DFT results

PBEsol on HSE06 geometries run on 4H-SiC, complex of substitutional S on the C site and substitutional vanadium on the Si site, 4H polytype, charge +1, spin 1, on the quasi-cubic site of C and the quasi-cubic site of Si, about C3v symmetry, nucleus: Si with 4 C at 1.84 to 1.90 Å, 3.16 Å from the atom with the most spin, mean of 6 alike (remark: the isotropic part lacks core polarization) finished: isotropic ²⁹Si hyperfine coupling a = -6.34 MHz, axial ²⁹Si hyperfine coupling b (A∥ = a + 2b) = -0.51 MHz
r2SCAN on HSE06 geometries run on β-Si3N4 (space group P63/m, no. 176), complex of substitutional C on the Si site and substitutional Hf on the Si site, charge -1, spin 1/2, about Cs symmetry, nucleus: Si with 4 N at 1.73 to 1.78 Å, 2.89 Å from the atom with the most spin, mean of 2 alike (remark: the isotropic part lacks core polarization) finished: isotropic ²⁹Si hyperfine coupling a = -46.3 MHz, axial ²⁹Si hyperfine coupling b (A∥ = a + 2b) = -3.33 MHz
DD-PBE0 on HSE06 geometries run on diamond cubic Si (space group Fd-3m), S on Si's site next to interstitial Ni, charge +1, spin 1/2, about C1 symmetry, nucleus: Si with 4 Si at 2.35 to 2.37 Å, 4.79 Å from the atom with the most spin (remark: the isotropic part lacks core polarization) finished: isotropic ²⁹Si hyperfine coupling a = -35.8 MHz, axial ²⁹Si hyperfine coupling b (A∥ = a + 2b) = -2.43 MHz